* HfTiN2 in R-3m: derived from r²SCAN and from Eliashberg theory (on PBEsol's linear response) Bc(0 K) 93 mT
* orthorhombic Sb₂S₃: HSE06 calculated min. direct gap 2.04 eV, calculated Eg (with SOC) 1.84 eV; vs lab value: smallest direct gap 1.72 eV (single crystal, direct, optical absorption), band gap 1.72 eV (orthorhombic, 298 K, direct)